Simulation summary

Formula; Symmetry; Case; Theory; Remark; Result
α-Al₂O₃; R-3c; Nᵢ, charge +2, spin 1/2, about C1 symmetry, nucleus: Al with 6 O at 1.79 to 2.13 Å, 2.91 Å from the atom with the most spin; HSE; "a lower, rearranged state exists; the isotropic part lacks core polarization"; "isotropic component of the aluminum-27 hyperfine interaction 13.3 MHz; ²⁷Al anisotropic hyperfine constant b (A∥ = a + 2b) 1.82 MHz"
pristine Rh(111); -; Cl atom (bonded to Si) of intact adsorbed SiCl4, at a coverage of 1.01/nm²; RPBE ΔSCF on r2SCAN+rVV10 geometries; "its lab check passed, but had no case like this; at best metastable, as a reacted form is lower; a charge-transfer final state, so the main line may lie higher"; Cl 2p3/2 core-level binding energy (CLBE, Fermi-level reference, aligned to one measured peak) 200.57 eV
GaNi₂Y₂; Immm; relaxed using the r2SCAN functional, a the shortest axis and c the longest; r²SCAN; -; average Fermi velocity 4.62 ×10⁵ m/s
amorphous In-Ga-Zn oxide (In:Ga:Zn = 5:1:6); -; "In atom (neighbours O at 2.05, 2.08 and 2.10 Å; H at 2.24 Å; nearest metal In at 2.97 Å; 2.11 Å from the defect) at an O vacancy holding one H (charge 0; as H on metal; the missing O was bonded to 2 In and 2 Zn; nearest metals Zn at 1.9 Å, Zn at 2.1 Å, In at 2.1 Å, In at 2.3 Å and In at 3.7 Å)"; r²SCAN; "a learned potential made the glass; this form is never the stable one in HSE06"; "site-projected s spin magnetisation (PAW sphere) 0.037 electrons; p spin population ρp inside the atom's PAW sphere 0.051 electrons; net spin of d character in the atom's projector augmented-wave sphere 0.007 electrons"
ligand exchange between [WO₃(OH)]⁻ and H₂O₂ yielding [WO₂(O₂)(OH)]⁻ and H₂O in aqueous solution; -; ligand, in any protonation state: peroxide; PBE0-D3(BJ)/SMD//B3LYP-D4 with 12 explicit outer waters; not checked against measurements, and ωB97M-V/SMD's mean absolute error on binding constants is 1.8 log units; logarithmic equilibrium constant log K at 25 °C 3.0
gas-phase reaction MoOF4 + SiCl(OSiH3)3 → Mo(OSi(OSiH3)3)ClF4; -; "second reactant: a molecular model of a chloride; surface modeled: silica"; ωB97M-V//ωB97X-D3(BJ); -; "Eckart tunneling correction factor for the highest transition state at 100 °C 1; Eckart tunneling correction factor for the highest transition state at 200 °C 1; Eckart tunneling correction factor for the highest transition state at 300 °C 1; Eckart tunneling correction factor for the highest transition state at 400 °C 1"
lutetium-doped wurtzite Al₀.₆₇Sc₀.₃₃N (2.08% of cation sites); -; zero stress, single Al₃₁Sc₁₆LuN₄₈ SQS, homogeneous polarization switching via the nonpolar h-BN-like phase; r²SCAN; "the same calculation in r2SCAN+rVV10 missed its lab check; real films switch at far lower fields"; "Ec,int from the path's maximum slope, forward direction 13.2 MV/cm; intrinsic Ec from the steepest slope of the path (backward) 13.4 MV/cm"
amorphous SiC:H dielectric whose H atomic fraction is 42% (represented by Si₄₀C₄₄H₆₀); -; reaction Si-H + HF → Si-F + H2 of one molecule with one Si-H bond, for one typical Si–H bond of length 1.49 Å, with Si bound to 2 H and 2 C and the departing H bound to 1 Si; PBE0-D3(BJ) on r2SCAN+rVV10 geometries; the glass is a bond-switching model; "theoretical Γ-point band gap of the cell before the molecule is introduced 4.32 eV; theoretical supercell band gap at Γ with the unreacted molecule nearby 4.32 eV; theoretical Γ-point band gap of the cell at the transition state 4.31 eV; theoretical Γ–Γ gap of the periodic cell in the product configuration 4.32 eV"
interstitial H in amorphous In-Zn-O with an In/Zn atomic ratio of 1/3; -; 153-atom cell, configuration 4; r²SCAN; "a learned potential made the glass; not checked against measurements"; "mean energy over all O sites relative to the most stable form found, charge +1 0.56 eV; σE over all O sites, q = +1 0.31 eV"
a shorted capacitor of tetragonal (P4mm) BaTiO3 (001) between O-ended RuO2(110) electrodes; -; 11 cation planes thick, ending in TiO2, rutile RuO2 strained to fit the film, abrupt single-domain model; PBEsol on r2SCAN+rVV10 geometries; "not checked against measurements; sensitive to spin"; through-thickness electric field in the film (positive along P, negative against it) -0.2 MV/cm
interstitial H at the coincidence interface of NiAl(110) with bcc Ta(110); -; one solute atom per 0.70 nm², matched at 2:3 surface cells, rotated by 0°, Ta strained by 0.1% and 0.1%; r²SCAN; "this method missed its lab check; an idealized interface, with no sites tried inside the Ta; the conductor would break within itself first"; "free-surface minus interface segregation energy per solute atom (Rice-Wang, negative = embrittling), with the solute on the NiAl fracture surface -0.09 eV; ΔW_sep (solute on the NiAl fracture surface) -0.02 J m⁻²"
NH₂/Si(100)-(2×1)-Cl (one Cl bonded to each dimer atom); -; molecular adsorption, coverage 0.85 nm⁻²; rev-vdW-DF2//r2SCAN+rVV10; "not checked against measurements; at best metastable, as a reacted form is lower in r2SCAN+rVV10; a bond of the surface opens"; binding energy to the surface (negative if bound) -1.80 eV
the gas-phase reaction ZrF4(C2H4) → ZrF4 + C2H4; -; -; CCSD(T)//PBE0-D3(BJ); not checked against measurements; bond strength as the dissociation enthalpy at T = 298 K 30.3 kJ mol⁻¹
dissociation of adsorbed CHCHCHCHC into adsorbed CHCCHCHC and H on W(110); -; -; rev-vdW-DF2; this method missed its lab check; ETS − EIS, with the adsorbed reactant as initial state 0.30 eV
SiHN(C(CH₃)(NCH₃))(CH₃)* on Ir(111); -; -; rev-vdW-DF2; -; "d_min(N–Ir), adsorbate N to surface Ir 2.09 Å; d_min(Si–Ir), adsorbate Si to surface Ir 2.30 Å; d_max(C-N) within the adsorbate 1.49 Å; r(C–C) within the adsorbate 1.50 Å; N–Si bond length in the adsorbate 1.94 Å; Si–H bond length in the adsorbate 1.51 Å"
substitutional C at the Si site 2.1 Å below the Ru/Si-terminated CsCl-type RuSi(110) surface; -; carbon relaxes away from the ideal site; rev-vdW-DF2; this method missed its lab check on pure metals; "substitutional defect formation energy (μ_C from gaseous CH₄ minus 2 H₂, μ_Si from bulk solid Si) 4.05 eV; segregation energy relative to the equivalent site 4.2 Å below the surface (negative if this site is favored) 0.04 eV"
dissociation of adsorbed CH₃C(C)C(CH₃)CO into adsorbed CH₂C(C)C(CH₃)CO and H on Ru(10-15); -; -; RPBE//rev-vdW-DF2; not checked against measurements; reaction energy at infinite separation of the adsorbed species -0.44 eV
SiH2Br adsorbed on Si-terminated ZrSi2(021) (axes c < a < b); -; -; rev-vdW-DF2; this method missed its lab check; E_form (ref. SiH₄(g), HBr(g), H₂(g)) -1.95 eV
MoSi₂; I4/mmm; Si randomly substituted for Mo, 17% of Mo sites, equivalent to 5.8 per 100 total lattice sites; r2SCAN on PBEsol geometries; -; N(EF) 0.22 states/(eV atom)
a-InGaO (In:Ga = 1:1); -; "O atom (bonded to 3 In; to 3 In and 1 Ga without the defect; 3.36 Å from the defect) at an O vacancy (charge 0; the missing O was bonded to 1 In and 2 Ga; nearest metals Ga at 1.7 Å, Ga at 1.7 Å, In at 2.5 Å, In at 2.9 Å and Ga at 3.2 Å)"; HSE06 on r2SCAN geometries; "such values missed their lab check; a learned potential made the glass"; nuclear quadrupole coupling constant C_Q of ¹⁷O 5.57 MHz
native copper oxide modeled as Cu₂O(100) with 5.6 bridging OH nm⁻²; -; "reaction O-[C6H11]* + Hf(NMe2)4 → O-Hf(NMe2)3* + [C6H11]NMe2 (Hf(NMe2)4 = tetrakis(dimethylamido)hafnium) at a full inhibitor layer of 3-hexyne (bound by hexyne + H* → C6H11*; 2.8 per nm²), less one molecule per cell,, 1.43 nm² periodic slab model"; HSE06-D3(BJ)//r2SCAN+rVV10; "not checked against measurements; other bonds change too; the separated products may be too high"; ΔE_rxn (separated reactants → separated products) 0.96 eV
TiSrO₃; Pm-3m; cubic perovskite structure, in tension along [111], other stresses relaxed; HSE06 on r2SCAN geometries; "in r2SCAN the structure is unstable, or nearly so, even before it's strained; on a coarse k-mesh that may miss the band edges"; bandgap at the r2SCAN peak stress 0.43 eV
N on O's site in amorphous In-Ga-Zn oxide (In:Ga:Zn = 2:1:3); -; at an O site originally bonded to Zn at 1.94 Å, Zn at 1.97 Å, In at 2.12 Å, In at 2.27 Å, Fermi level at the conduction band minimum, against ½N2 and ½O2; DD-PBE0; "a learned potential made the glass; not checked against measurements, and a related check on crystals missed; a single hole may be bound too weakly; one site in one model"; formation energy in charge state 0 4.88 eV
ReAl₆; Cmcm; exchange of a host Al atom with a neighboring Al vacancy, 2.51 Å hop between equivalent Al(8f) sites, fractional vector (0, -0.26, -0.2); GGA-PBEsol; not checked against measurements; migration barrier 0.57 eV